At the r2SCAN with semicore states level, an O atom (bonded to 1 In and 3 Zn at 1.95 to 2.14 Å) in amorphous In-Ga-Zn-O (In:Ga:Zn = 5:1:6) (sample 4, generated by quenching, no defect introduced) (remark: such values missed their lab check; a learned potential made the glass) shows a ¹⁷O NMR quadrupolar coupling parameter C_Q of -2.47 MHz.
At the DD-r2SCAN level, a Zr(Al) center in α-aluminium oxide (charge-state-specific ground-state geometry) (remark: not checked against measurements) shows a (+/0) CTL above the VBM of 7.21 eV, a d(ET − EV)/dp, +1/0 level of 10 meV/GPa and a pressure coefficient of the energy separation from the (+1/0) level up to the CBM of 40 meV/GPa.
According to DD-r2SCAN, interstitial N in alpha-quartz SiO2 (P3221) (net spin 1 μB at charge 0 and 0 μB at charge -1) (remark: such values missed their lab check) has a ΔE_rel at q = 0, initial geometry q = -1 of 2.79 eV, a HR factor, q = 0, starting at the q = -1 geometry of 110, an accepting-mode phonon energy ħΩ for charge state 0, along the 0/-1 configuration coordinate of 23 meV, a ΔE_rel at q = -1, initial geometry q = 0 of 2.04 eV, a HR factor, q = -1, starting at the q = 0 geometry of 56 and an accepting-mode phonon energy ħΩ for charge state -1, along the 0/-1 configuration coordinate of 32 meV.
According to B2GP-PLYP-D3(BJ)//ωB97X-D3(BJ), the gas-phase dissociation MoCp2Me → MoCp2 + CH3 (remark: not checked against measurements) has a D_0 of 1.90 eV.
At the r2SCAN+rVV10//rev-vdW-DF2 level, the surface reaction Mo(N(CH3)2)2(ads) → Mo(N(CH3)2)(ads) + N(CH3)2(ads) on Mo(110) (remark: the same calculation in rev-vdW-DF2 missed its lab check) shows a transition-state energy relative to the adsorbed reactant of 1.00 eV.
At the r2SCAN+rVV10//rev-vdW-DF2 level, Zn(N(CH3)2) adsorbed on W(110) (remark: the same calculation in rev-vdW-DF2 missed its lab check) shows an E_f (vs. Zn(s), CH4(g), NH3(g), H2(g)) of 0.74 eV.
According to PBEsol, rock-salt MgO with 4 Be for Mg in 16 formula units (one quasi-random cell, (111) film clamped to the lattice of TiN, space group P1, pseudocubic axes a ≤ b ≤ c, single domain at 0 K and fixed strain) (remark: not checked against measurements; for one orientation of the dopants; r2SCAN+rVV10 misses the rise in permittivity seen in real (Be,Mg)O films) has an effective dielectric constant perpendicular to the film plane over a ±1 MV/cm field range of 9.75, an out-of-plane ΔP at 1 MV/cm of 0.77 μC cm⁻² and a volumetric energy storage density (ESD) at 1 MV/cm applied across the film thickness of 0.39 J/cm³.
At the PBE0-D3(BJ)//ωB97X-D3(BJ) level, the gas-phase dissociative ionization e⁻ + GeMe3(tBu) → GeMe2(tBu) + CH3⁺ + 2 e⁻ (remark: not checked against measurements) shows a thermodynamic threshold (T = 0 K) of 13.32 eV.
According to RPBE on rescaled r2SCAN geometries, a freestanding 1.04-nm-thick (100)-oriented thin film of ruthenium monoaluminide (Pm-3m) (7-layer slab, Al-terminated on both sides) (remark: not checked against measurements) has an excess energy with respect to bulk at 0 K with metallic aluminum as the reference for surplus atoms of 0.098 eV/atom and an excess energy per unit nominal surface area at 0 K with metallic aluminum as the reference for surplus atoms of 0.60 J/m².
According to r2SCAN+rVV10, isolated Cs atom on a suspended pristine 1T-HfSe2 monolayer (adsorption site, 48-atom periodic sheet) (remark: the spin state depends on the k-mesh) has a HOMO energy relative to the vacuum level on the atom's side of -3.68 eV and a LUMO energy relative to the vacuum level on the atom's side of -3.61 eV.
At the LAK on r2SCAN geometries level, a Ga atom (neighbours O at 1.80, 1.81, 1.83 and 1.89 Å; nearest metal Zn at 3.00 Å; 4.66 Å from the defect) at an O vacancy holding one H (charge 0; as H on metal; the missing O was bonded to 3 Ga; nearest metals Ga at 1.6 Å, Ga at 2.1 Å, Ga at 2.1 Å, Zn at 3.4 Å and Ga at 3.5 Å) in gallium zinc oxide (amorphous, 2 Ga per 1 Zn) (remark: not checked against measurements; a learned potential made the glass; the isotropic part lacks core polarization; this form is never the stable one in HSE06) shows an A_iso(⁶⁹Ga) of 53.3 MHz, a smallest-magnitude principal value of the ⁶⁹Ga hyperfine tensor of 49.3 MHz, a ⁶⁹Ga hyperfine principal value (intermediate in magnitude) of 49.7 MHz and a ⁶⁹Ga HFC tensor principal value of greatest magnitude of 60.8 MHz.
According to ωB97M-V//ωB97X-D3(BJ), an intermediate in the gas-phase exchange of ligands between ScBr3 and Al(CH3)2Cl to give ScBr2Cl and Al(CH3)2Br (singlet state, old and new bonds both present) (remark: not checked against measurements) has a H − H(separated reactants) at 298 K of -162.8 kJ/mol.
At the r2SCAN+rVV10 level, bis(ethylcyclopentadienyl)ruthenium adsorbed on a full inhibitor layer of trimethoxy(propyl)silane (bound by Si(nPr)(OMe)3 → SiC6H15O3* + ½ H2; 1.9 per nm²), less one molecule per cell, on clean ruthenium (0001) surface (1.57 nm² supercell) (remark: not checked against measurements) shows a molecular adsorption energy (negative if bound) of -1.17 eV.
At the HISS level, a regular Si-Si bond with added O near the interface of nitrided SiO2 on Si(001) (located in Si, interface 1 at a distance of 1.2 Å) (remark: one site in one model; not checked against measurements) shows a binding energy of O relative to a free O atom (positive if bound), charge state 0 before and after binding of 7.22 eV, a dissociation energy to release a free O atom with the Fermi level at the VBM of Si (positive if bound) of 7.22 eV, a dissociation energy to release a free O atom with the Fermi level at midgap of Si (positive if bound) of 7.22 eV and an O binding energy with respect to the isolated atom, Fermi energy at the conduction-band edge of Si (positive if binding is favourable) of 7.22 eV.
At the PBEsol + Boltzmann transport level, (110)-oriented CoSi2 (calcium fluoride structure) with adsorbed carbon at one atom per surface cell (surface area per cell: 120 Å²) (remark: the same calculation in r2SCAN missed its lab check on pure metals; the bare face reconstructs in this cell) shows a diffusivity of surface scattering, 1 - p (0 if perfectly specular) of 0.752, a Δρ·d per surface, thick-film limit, averaged over current directions of 12.75 μΩ cm nm, a surface-scattering contribution to the resistivity–thickness product per surface, thick-film limit, current along [1-10] of 12.92 μΩ cm nm, a surface-scattering contribution to the resistivity–thickness product per surface, thick-film limit, current along [001] of 12.59 μΩ cm nm, a per-defect diffuse scattering cross section of 53.8 Å² and an increase in ρt over the clean surface, normalized to 1 defect per nm² of 9.13 μΩ cm nm.
At the r2SCAN+rVV10 level, the removal of one surface atom as AlBr3(g) on Br-covered Al(110) at a coverage of 6.7 Br atoms/nm², starting from the clean surface (0.90 nm² surface cell) (remark: not checked against measurements; an upper bound) shows a minimum removal energy over the sites sampled, any ligands coming from the surface of 2.02 eV.
According to LAK on r2SCAN geometries, a Ga atom (bonded to 4 O; 3.96 Å from the defect) at interstitial H (charge -1; as H on metal; nearest metals In at 1.9 Å, In at 2.1 Å, In at 3.0 Å, Zn at 3.3 Å and Ga at 3.6 Å) in amorphous In-Ga-Zn oxide (In:Ga:Zn = 4:2:3) (remark: such values missed their lab check; a learned potential made the glass; usually not the lowest form at this charge) has a nuclear quadrupole coupling constant C_Q of ⁷¹Ga of -15.0 MHz.
According to r2SCAN + transition-state theory, interstitial H in amorphous Ga-Zn oxide (Ga:Zn = 5:1) (174-atom sample no. 5) (remark: a learned potential made the glass; the activation energy is too high, to judge by measurements) has an activation energy for defect diffusion (charge +1, 100–400 °C) of 1.13 eV and a log₁₀(D₀ / cm² s⁻¹) for charge state +1, 100–400 °C of -2.2.
According to LAK on r2SCAN geometries, an O atom (bonded to 2 Ga; to 3 Ga without the defect; 2.45 Å from the defect) at interstitial H (charge -1; as H on metal; nearest metals Ga at 1.6 Å, Ga at 2.0 Å, Ga at 2.4 Å, In at 3.1 Å and Ga at 3.2 Å) in indium gallium oxide (amorphous, 1 In per 5 Ga) (remark: such values missed their lab check; a learned potential made the glass; usually not the lowest form at this charge) has a ¹⁷O NMR quadrupolar coupling parameter C_Q of -6.01 MHz.
At the r2SCAN-D4//ωB97X-D3(BJ) level, the ionizing collision of an electron with a free SrO molecule yielding Sr + O⁺ + 2e (remark: not checked against measurements) shows a thermodynamic threshold (T = 0 K) of 18.47 eV.
According to LDA, polar orthorhombic (Pca21) HfO2 with Ti on 9.38% of the cation sites (stress-free, one quasi-random Hf29Ti3O64 cell) has a one third of the trace of the static dielectric tensor at fixed strain of 24.0, a static dielectric constant along the long a axis at fixed strain of 21.5, a constant-strain static dielectric constant, b-axis component of 26.4 and an ε33^S (static, polar axis c) of 24.1.
According to r2SCAN+rVV10, a free-standing (110) film of 6 cation layers cut from rutile (P42/mnm) TiO2 (bare) (remark: not checked against measurements; the k-mesh can miss a band edge) has a χ (bulk CBM, two-surface average) of 5.26 eV.
At the HSE06 on r2SCAN geometries level, an O atom (bonded to 3 In and 1 Ga; 3.68 Å from the defect) at interstitial H (charge -1; as H on metal; nearest metals In at 1.9 Å, In at 2.3 Å, In at 2.9 Å, Ga at 3.1 Å and Ga at 3.4 Å) in amorphous In-Ga-Zn-O (In:Ga:Zn = 10:1:1) (remark: such values missed their lab check; a learned potential made the glass; usually not the lowest form at this charge) shows a ¹⁷O NMR quadrupolar coupling parameter C_Q of 2.28 MHz.
At the r2SCAN level, a Ga atom (neighbours O at 1.81, 1.88, 1.90 and 1.95 Å; nearest metal Ga at 2.75 Å; 2.08 Å from the defect) at an O vacancy (charge +1; the missing O was bonded to 3 Ga; nearest metals Ga at 1.7 Å, Ga at 2.0 Å, Ga at 2.1 Å, Ga at 2.8 Å and Ga at 3.4 Å) in amorphous In-Ga-Zn-O (In:Ga:Zn = 1:4:1) (remark: not checked against measurements; a learned potential made the glass; this method's Ga and In couplings were 30 to 70% too small in two measured radicals; the isotropic part lacks core polarization; this form is never the stable one in HSE06) shows an A_iso(⁶⁹Ga) of 86.2 MHz, a smallest-magnitude principal value of the ⁶⁹Ga hyperfine tensor of 78.8 MHz, a ⁶⁹Ga hyperfine principal value (intermediate in magnitude) of 81.0 MHz and a ⁶⁹Ga HFC tensor principal value of greatest magnitude of 98.8 MHz.